hybrid DFT (HSE06) gives interstitial H near the Si(111)/SiO₂ interface (depth 9.0 Å in Si (interface 2), bonded to 2 Si in charge state +1 and to 1 Si in charge state -1) (remark: one site in one model; a metastable level; this method missed its lab check) a thermodynamic transition level ε(+1/0) relative to the Si valence band maximum of 0.93 eV, an E_C − E_t (+1/0, Si) of 0.20 eV, a (+1/0) charge transition level above the a-SiO₂ VBM of 4.57 eV, a thermodynamic transition level (+1/0), energy below the conduction band minimum of amorphous SiO₂ of 2.90 eV, a thermodynamic transition level ε(0/-1) relative to the Si valence band maximum of 0.69 eV and an E_C − E_t (0/-1, Si) of 0.44 eV.

HISS predicts that an N vacancy with added F near the interface of Si3N4 on Si(001) (0.3 Å into the amorphous Si3N4 from interface 1) (remark: one site in one model; the defect moves or rebonds away from this site; includes a wider rearrangement of the stack; its depth differs with its charge; the same calculation in HSE06 missed its lab check) has a thermodynamic transition level ε(+1/0) relative to the Si valence band maximum of 0.81 eV.

hybrid DFT (HSE06) predicts that a silicon vacancy (V_Si) in the vicinity of the Si(001)-HfO₂ interface (3.1 Å below the upper HfO₂/Si(001) interface (interface 1), in the Si) (remark: one site in one model; includes a wider rearrangement of the stack; the carrier is trapped on other atoms nearby; this method missed its lab check) has a thermodynamic transition level ε(+1/0) relative to the Si valence band maximum of 0.77 eV.

hybrid DFT (HSE06) gives Ge on Si's site near the interface of HfO2/SiO2 on Si(001) (1.2 Å into the amorphous SiO2 from interface 2, the first interface of SiO2 with HfO2, at a site bonded to 4 O) (remark: one site in one model; one charge is only metastable; includes a wider rearrangement of the stack; this method missed its lab check) a thermodynamic transition level ε(0/-1) relative to the Si valence band maximum of 1.46 eV, an E_C − E_t (0/-1, Si) of -0.33 eV, a (0/-1) charge transition level above the a-SiO₂ VBM of 5.05 eV, a thermodynamic transition level (0/-1), energy below the conduction band minimum of amorphous SiO₂ of 2.42 eV, a (0/-1) charge transition level above the a-HfO₂ VBM of 4.65 eV and a thermodynamic transition level (0/-1), energy below the conduction band minimum of amorphous HfO₂ of 0.90 eV.